{"compound": "Sn3GeTe4", "space_group": "No. 160", "method": "PET-OMAD-S (machine-learned potential)", "mixing energy relative to GeTe and SnTe in the R3m structure [meV per atom]": 15.57}